Calculated properties

* gas-phase reaction Si(CH3)2(N(CH3)2)2 + Si(OH)3(Si(OH)3) → Si(CH3)2(N(CH3)2)(Si(OH)3) + Si(OH)3(N(CH3)2), second reactant: a molecular model of an oxygen vacancy, which is an Si-Si bond; surface modeled: silica: PW6B95-D3(BJ) on a saddle from the learned potential OrbMol-v2 (remark: not checked against measurements; DFT didn't confirm this saddle) E<sub>el</sub>(TS) − ΣE_el(isolated reactants) for the singlet path 108.9 kJ mol⁻¹